DFT results

1. Ta (tantalum metal) (No. 136), cobalt hopping between interstitial positions: PBEsol on r2SCAN geometries (remark: the same calculation in r2SCAN missed its lab check) highest saddle-point energy relative to the substitutional solute 2.73 eV